PBEsol predicts that the K$_{2}$NaI$_{3}$(100) surface (Immm, No. 71) (d$_{slab}$ = 7.2 Å) has an ionization potential of 5.22 eV.

MS-PBEl gives a neutral Sn vacancy in a sheet of Sn3S4Se2 (36-atom cell) (remark: doubtful) an ionization potential of 6.00 eV.